DFT results

crystal & system & theory & remark & result \\
\hline
α-Al2O3 & Si-Cl pair (Si_Al–Cl_O), charge 0, atom: Cl with 3 Al at 2.12 to 2.21 Å and 5 O at 2.64 to 2.70 Å, part of the defect & r2SCAN ΔSCF & such values missed their lab check, which had only other elements & ΔE_B(Cl 2p) relative to Cl_O (q = +1) -1.20 eV; Cl 2p BE shift due to initial-state effects, relative to the Cl-on-O defect at q = +1 -1.23 eV; final-state screening term in ΔE_B(Cl 2p) relative to Cl_O(q = +1) 0.03 eV \\
m-ZrO2 & F-Cl pair (F_O–Cl_O), charge +2, on the O site with 3 Zr at 2.05 to 2.16 Å, atom: Cl with 5 Zr at 2.44 to 3.29 Å, 8 O at 2.64 to 3.03 Å and 1 F at 2.71 Å, part of the defect & r2SCAN ΔSCF & such values missed their lab check, which had only other elements & ΔE_B(Cl 2p) relative to Cl_O (q = +1) 0.19 eV; Cl 2p BE shift due to initial-state effects, relative to the Cl-on-O defect at q = +1 0.17 eV; final-state screening term in ΔE_B(Cl 2p) relative to Cl_O(q = +1) 0.02 eV \\
4H-SiC & F-Cl pair (F_i–Cl_C), 4H polytype, charge 0, on the C site with 4 Si at 1.88 to 1.90 Å, atom: Cl with 3 Si at 2.06 to 2.47 Å and 1 F at 2.19 Å, part of the defect & PBEsol ΔSCF on r2SCAN geometries & such values missed their lab check, which had only other elements & ΔE_B(Cl 2p) relative to Cl_C (q = +3) -2.12 eV \\